First-principles data

Within r2SCAN on HSE06 geometries, F on O's site next to Hf on Al's site in α-Al2O3 (R-3c) (charge +1, spin 1/2, about C1 symmetry, nucleus: Al with 6 O at 1.81 to 1.99 Å, 3.55 Å from the atom with the most spin) is found to have a ²⁷Al nuclear quadrupole coupling constant (NQCC) of -4.46 MHz and a spin-up minus spin-down electron count in the atom's Voronoi cell of 0.005 electrons.

The point defect Sr<sub>Hf</sub> in monoclinic hafnium dioxide (charge -1, spin 1/2, about C1 symmetry, nucleus: Hf with 7 O at 2.03 to 2.28 Å, 3.89 Å from the atom with the most spin) was studied in DFT-HSE06 (remark: this charge is never the stable one), where its spin-up minus spin-down electron count in the atom's Voronoi cell equals 0.006 electrons, its PAW-sphere p spin population of the atom equals 0.002 electrons and its d-projected spin magnetization within the atom's PAW sphere equals 0.004 electrons.

Within HSE06 on r2SCAN+rVV10 geometries, In and Y co-doped wurtzite AlN (8.33% and 8.33% of cation sites, respectively) (stress-free, one quasi-random Al40In4Y4N48 cell, lowest unconstrained path found for polarization reversal in 48 formula units) is found to have a calculated band gap E<sub>g</sub> (at the transition state) of 3.9 eV.

The band of the symmetric Hf-Cl stretch of Cl bonded to Hf (mixed with the Zn-S stretch of SH bonded to Hf and Zn; one mode per cell) at the reacting site after the step S-H* + HfCl4 → S-HfCl3* + HCl on zinc-blende ZnS(110), with one H2S for each top Zn, a third of them split into SH and H (1.2 nm² cell) was studied in r2SCAN+rVV10 (remark: the product may have lower forms), where its harmonic vibrational wavenumber ν̃ equals 366 cm^-1 and its harmonic wavenumber after deuteration (H → D) equals 366 cm^-1.

Within DFT-r2SCAN, amorphous Zr<sub>41</sub>Si<sub>11</sub>N<sub>48</sub> with one Zr atom replaced by V (mean over sites) (remark: a learned potential made the glass) is found to have a QTAIM charge of V of 1.58 e, a volume enclosed by the zero-flux surfaces around V of 9.8 Å³, a V magmom of 1.50 Bohr magnetons and a d<sub>NN</sub> of V of 1.94 Å.

Within optB88-vdW//rev-vdW-DF2, the surface reaction CH<sub>3</sub>CHCH* → CH<sub>3</sub>CCH* + H* over η2-CuAl(001) (Al/Cu termination, b < c < a setting) (remark: not checked against measurements) is found to have a reaction energy for separately adsorbed reactants and products of 0.07 eV.

the step TaF<sub>5</sub>* + Si* → TaF<sub>4</sub>* + SiF* on Si-terminated TaSi<sub>2</sub>(10-12) at a pre-existing Si coverage of 11.8 per nm² (1.53 nm² cell) was studied in rev-vdW-DF2 (remark: this method missed its lab check on clean surfaces' barriers; the surface itself rearranges; the barrier may be too low, as DFT didn't follow the whole path; DFT didn't follow the whole path), where its reaction barrier referenced to the separately adsorbed reactants equals 0.93 eV.

Within HISS + transition-state theory with r2SCAN prefactors, an O vacancy in amorphous In-Ga-Zn oxide (In:Ga:Zn = 1:3:2) (168-atom sample no. 5) (remark: a learned potential made the glass; not checked against measurements) is found to have a log10 of the defect diffusivity in cm²/s, charge +2, 100 °C of -24.4, a log10 of the defect diffusivity in cm²/s, charge +2, 200 °C of -19.4, a log10 of the defect diffusivity in cm²/s, charge +2, 300 °C of -16.2 and a log10 of the defect diffusivity in cm²/s, charge +2, 400 °C of -13.9.

CH2CH2OH adsorbed on Ru(0001) precovered with 3.1 Me-amd per nm² (1.59 nm² cell, Me-amd: N,N'-dimethylacetamidinate) was studied in RPBE//rev-vdW-DF2 (remark: the same calculation in rev-vdW-DF2 missed its lab check on clean surfaces), where its formation energy taking CH<sub>4</sub>(g), H<sub>2</sub>O(g) and H<sub>2</sub>(g) as reference states equals 4.38 eV.

The band of the symmetric C-H stretch of CH3 bonded to O (one mode per cell) at the reacting site after the step O-H* + SiMe3(OMe) → O-SiMe2(OMe)* + CH4 on a-SiO<sub>2</sub> with 4.1 surface OH sites per nm² (1.5 nm² cell) was studied in rev-vdW-DF2 (remark: not checked against measurements; one small patch, and a learned potential made the glass; the product may have lower forms), where its out-of-plane IR intensity per cell equals 0.0 km/mol.

The reaction Cd* + 2 F* + TMEDA(g) → Cd vacancy + CdF2(TMEDA)(g) (TMEDA = tetramethylethylenediamine) at a top Cd atom (originally bonded to 7 F) on CdF<sub>2</sub> (111) surface (1.50 nm² cell) was studied in RPBE//r2SCAN+rVV10 (remark: not checked against measurements), where its overall reaction energy per removed atom equals 1.51 eV.

Within DFT-r2SCAN, Ni substituting for Ti at the (113) twin boundary in C54 TiSi2 (1.4 solute atoms per nm², with a the shortest axis and c the longest) is found to have a shortest Ni–Si interatomic distance of 2.30 Å, a q<sub>Bader</sub>(Ni solute) of -0.53 e and a solute-induced expansion normal to the boundary (relative to the clean boundary) of -0.05 Å.

Within rev-vdW-DF2, an ordered monolayer of the alcohol C10H5F17O (R-OH → RO* + ½ H2, R = 1H,1H,2H,2H-perfluorodecyl) on clean tungsten (110) surface (3.54 molecules per nm², 1 per cell) (remark: not checked against measurements) is found to have an average reaction energy per adsorbate (uncoated surface and gas as reference, negative = favourable) of -2.18 eV, a reaction energy per unit area relative to the uncoated surface and gas-phase molecules (negative = favorable) of -7.7 eV/nm² and a work function of the unfunctionalized surface of 5.07 eV.

Within DFT-r2SCAN, an O atom (bonded to 3 In and 1 Zn at 1.89 to 2.53 Å) in amorphous ternary oxide containing indium and zinc in a mole ratio of 2 to 1 (defect-free, quenched sample 7) (remark: such values missed their lab check; a learned potential made the glass) is found to have a ¹⁷O quadrupole coupling constant (C_Q) of -2.03 MHz and an asymmetry parameter η of the electric field gradient tensor of 0.76.

An O atom (bonded to 1 In and 2 Ga; 2.76 Å from the defect) at an O vacancy (charge 0; the missing O was bonded to 3 Ga; nearest metals Ga at 1.5 Å, Ga at 1.6 Å, Ga at 2.3 Å, In at 3.5 Å and Ga at 3.7 Å) in amorphous ternary oxide containing indium and gallium in a mole ratio of 1 to 5 was studied in LAK on r2SCAN geometries (remark: such values missed their lab check; a learned potential made the glass), where its ¹⁷O quadrupole coupling constant (C_Q) equals 4.91 MHz.

V_O close to an interface of Si(001)/SiO<sub>2</sub>/Al-doped HfO<sub>2</sub> (0.8 Å into the amorphous SiO2 from interface 2, the first interface of SiO2 with HfO2, total charge 0, reaction: Si-Si + H2 → Si-H + H-Si) was studied in HISS (remark: one path at one site in one model; an end point may not be fully relaxed; may include a change elsewhere in the stack; more than one step, with one saddle converged; the path dips below its end; not checked against measurements), where its reverse reaction barrier equals 3.17 eV.